When LaFBr2 in P63/mmc (-1.5% uniaxial strain along [11-20]) is calculated with rVV10, the lowest zone-center optical phonon frequency (negative if imaginary) is 20.50 cm⁻¹.

When ScIn<sub>3</sub>GaN<sub>5</sub> in No. 160 is calculated with r²SCAN, the lowest zone-center optical phonon frequency (negative if imaginary) is 54.85 cm⁻¹.